Computed values

Crystal	Space group	Case	Functional	Remark	Result
Si–O bond cleavage in Si(OH)3-OAs(OH)2 (a cluster model of As-doped oxide) by OH⁻ in aqueous solution	-	microsolvated by 3 extra waters, 1 mol/L etchant, associative route	B3LYP-D4/C-PCM	this method missed its lab check	free energy rise between the two structures that determine the ωB97M-V barrier (25 °C) 61.9 kJ mol⁻¹
Si(111), with one H on each top Si atom	-	etch step (*Si)SiH2Cl → *SiH + SiHCl(g) (SiHCl leaving), 1.15 nm² cell	HSE06-D3(BJ)//r²SCAN+rVV10	r2SCAN+rVV10 missed its lab check on desorption	ΔE to the separated products 2.64 eV
the gas-phase dissociative ionization e⁻ + Ge(OH)2 → Ge(OH) + OH⁺ + 2 e⁻	-	-	PBE0-D3(BJ)//ωB97X-D3(BJ)	not checked against measurements	thermochemical reaction threshold ΔE(0 K) 17.36 eV
monoclinic HfO2	P21/c	interstitial W, charge +1, spin 1/2, about C1 symmetry, nucleus: O with 4 Hf at 2.15 to 2.42 Å and 1 W at 2.20 Å, 2.2 Å from the atom with the most spin	r²SCAN on HSE06 geometries	in a test radical the isotropic part was over 25% off the all-electron value	isotropic ¹⁷O HFCC -8.67 MHz; A_dip(¹⁷O) (A∥ = A_iso + 2A_dip) -3.19 MHz
Si/C co-substituted wurtzite Al0.75Sc0.25N (8.33% of cation sites Si, 8.33% of anion sites C)	-	stress-free, Al32Sc12Si4C4N44 SQS supercell, one configuration, monodomain	HSE06	not checked against measurements	C11 337 GPa; C12 152 GPa; C13 128 GPa; C33 242 GPa; C44 112 GPa
CH3CH(CH3)NH2/NiSi(010) (Ni/Si-terminated, axis convention b < a < c)	-	-	rev-vdW-DF2	this method missed its lab check on binding energies	harmonic free energy of adsorption at 10 Pa and 200 °C -0.22 eV; harmonic free energy of adsorption at 10 Pa and 300 °C 0.04 eV; harmonic free energy of adsorption at 10 Pa and 400 °C 0.29 eV
addition reaction WO2Cl2 + CH3OH → WO(CH3O)(OH)Cl2 in the gas phase	-	-	transition-state theory with Eckart tunneling on r²SCAN-D4//ωB97X-D3(BJ)	not checked against measurements; may be far slower at low pressure	common logarithm of the high-pressure limiting rate coefficient in cm³ molecule⁻¹ s⁻¹ at 100 °C -17.4; common logarithm of the high-pressure limiting rate coefficient in cm³ molecule⁻¹ s⁻¹ at 200 °C -16.9; common logarithm of the high-pressure limiting rate coefficient in cm³ molecule⁻¹ s⁻¹ at 300 °C -16.5; common logarithm of the high-pressure limiting rate coefficient in cm³ molecule⁻¹ s⁻¹ at 400 °C -16.1
O vacancy near the amorphous HfO2/amorphous InGaZn4O7 interface	-	a-InGaZn4O7 side, 6.7 Å from interface 1, local coordination 2 Ga + 1 Zn	HISS	one site in one model; not converged with the cell's size; a lower structure may be missing; the same calculation in HSE06 missed its lab check	effective correlation energy U_eff at charge state +1 -2.38 eV
α-cristobalite SiO2 (101) with a trimethylsiloxy grafting density of 2.4 nm⁻² and a surface OH density of 2.4 nm⁻²	-	O atom (in a molecule with no bond to the surface; bonded to H and C; accepting an H bond from O, donating an H bond to O) of intact adsorbed MeOH, coverage = 0.61/nm2	PBEsol ΔSCF on r²SCAN+rVV10 geometries	not checked against measurements; one of several forms of this termination	ΔBE(O 1s) vs. O bonded to H and C in MeOH(g) -1.35 eV
pre-reactive complex of the abstraction MoOCl3 + CH3 → MoOCl2 + CH3Cl in the gas phase	-	in the S = 1 spin state	ωB97X-D3(BJ)	-	length of the Mo–Cl bond that is cleaved in the reaction 2.27 angstrom; Mayer bond order for the molybdenum–chlorine bond that undergoes cleavage in the reaction 1.02; C–Cl distance (bond formed in the reaction) 3.17 angstrom; MBO(C–Cl) for the bond formed during the reaction 0.00
beta-Ga2O3	C2/m	C migration by the vacancy mechanism, path: the lowest for long-range travel along one line, on O's site, paired with a vacancy of O, charge 0	PBEsol	a rival form or path lies close; not checked against measurements	ΔP_min, lowest principal value of the transition-state elastic dipole tensor less the orientational average of the ground-state one (P > 0 for expansion) -24.9 eV; intermediate principal value of the saddle-point elastic dipole tensor relative to the orientation-averaged ground state (positive = expansive) -3.6 eV; maximum eigenvalue of the elastic dipole difference P_saddle − ⟨Pgs⟩, with ⟨ ⟩ the average over orientations (positive = expansive) 8.6 eV
CH2CHOH on the (111) surface of platinum	-	-	r²SCAN+rVV10//rev-vdW-DF2	the same calculation in rev-vdW-DF2 missed its lab check	surface binding energy of the adsorbate, Eb (negative if bound) -1.80 eV; formation energy relative to CH4(g), H2O(g) and H2(g) 1.47 eV
baddeleyite (zirconium dioxide)	-	Zr self-interstitial (Zr_i), charge-state-specific ground-state geometry	HSE06	the supercell may bias an open shell's anisotropy; not checked against measurements	formation energy change ΔE_form at the VBM for defect charge +3 and a -1.5% hydrostatic change in cell volume 340 meV; formation energy change ΔE_form at the VBM for defect charge +3 and a +1.5% hydrostatic change in cell volume -399 meV; change in defect formation energy at -2% biaxial strain in the (001) plane for charge state +3, with the Fermi level at the VBM 257 meV; change in defect formation energy at +2% biaxial strain in the (001) plane for charge state +3, with the Fermi level at the VBM -460 meV; ΔEf (q = +3, EF = E_VBM) at -1% strain under uniaxial stress along [100] 27 meV; ΔEf (q = +3, EF = E_VBM) at +1% strain under uniaxial stress along [100] -40 meV
ring-to-chain isomerization of adsorbed C6 on Al-terminated Al3Ti(110)	-	chain-C6: a chain of bare carbon atoms, ring-C6: a ring of bare carbon atoms	harmonic transition-state theory on r²SCAN+rVV10//rev-vdW-DF2	the same calculation in rev-vdW-DF2 missed its lab check on barriers; the surface itself rearranges	log10 kf(200 °C) in s⁻¹ 5.8; log10 kf(300 °C) in s⁻¹ 7.2; log10 kf(400 °C) in s⁻¹ 8.2; base-10 logarithm of the reverse reaction rate constant in s⁻¹ at 300 °C -1.8
homogeneous gas reaction in which TaF5 and Al(CH3)3 swap ligands to yield Ta(CH3)F4 and Al(CH3)2F	-	-	transition-state theory with Eckart tunneling on r²SCAN-D4//ωB97X-D3(BJ)	not checked against measurements; in ωB97M-V at 300 °C it's limited by collisions, so only an upper bound; overstated, as the saddle lies below the reactants	common logarithm of the high-pressure limiting rate coefficient in cm³ molecule⁻¹ s⁻¹ at 100 °C -9.5; common logarithm of the high-pressure limiting rate coefficient in cm³ molecule⁻¹ s⁻¹ at 200 °C -9.5; common logarithm of the high-pressure limiting rate coefficient in cm³ molecule⁻¹ s⁻¹ at 300 °C -9.5; common logarithm of the high-pressure limiting rate coefficient in cm³ molecule⁻¹ s⁻¹ at 400 °C -9.7
CH3N(CH3)CH2CHN(C)CH3 adsorbed on Al/Co-terminated CoAl(110)	-	-	rev-vdW-DF2	-	shortest interfacial C–Co bond, adsorbate C to surface Co 1.77 angstrom; shortest interfacial C–Al bond, adsorbate C to surface Al 2.44 angstrom; shortest interfacial N–Al bond, adsorbate N to surface Al 2.21 angstrom; longest carbon-nitrogen bond length in the adsorbate 1.48 angstrom; r(C–C) within the adsorbate 1.52 angstrom